{"formula": "α-cristobalite SiO₂(101) surface with 4.9 single silanol groups per nm²", "case": "band of the C-C stretch of CH3 bonded to C (mixed with the skeletal bend at C bonded to three C and Hf; 2 modes per cell) at the reacting site after the step O-H* + Hf(MeCp)2Me(OMe) → O-Hf(MeCp)2Me* + MeOH, in-plane cell area of 1.6 nm²", "xc": "DFT-PBEsol", "remark": "not checked against measurements; the product may have lower forms", "IR band intensity per simulation cell (electric field along the surface normal) [km/mol]": 0.6}